P on N's site beside a vacancy of N in free-standing monolayer h-BN was studied in r2SCAN+rVV10 (remark: depends on the cell's size; not checked against measurements), where its E_bind (energy cost of separating the pair) for neutral pair from neutral constituents equals 1.20 eV.